Calculated properties

r²SCAN+rVV10 predicts that GeAsTe2 (Pmmm) has a N(E_F) with SOC of 0.49 per eV per atom. r²SCAN+rVV10 predicts that C4H4N4O8 (P-1) has a heat of formation of -0.15 eV atom⁻¹.